Simulation summary

1. trigonal TlGeSbTe3 (No. 156): r2SCAN electronic permittivity 36.56
2. SnSbTe (P-3m1): r2SCAN net moment 0.00 μB/atom